formula  case  functional  remark  distance from the attacked Te to the leaving O [Å]  distance from the attacked Te to the molecule's O [Å]  distance from the molecule's O to the transferred H [Å]  distance from the leaving O to the transferred H [Å]
TeO2 in the amorphous state  reaction Te-O + H2O → Te-OH + H-O of one molecule with one Te-O bond, at one 2.13 Å bond picked for a low transition state, with the attacked Te bonded to 4 O, and the leaving O to 2 Te at an angle of 112° to the bond, with the molecule beside it, before it reacts  r2SCAN+rVV10  a learned potential made the glass; other bonds change too  2.44  3.43  1.01  1.66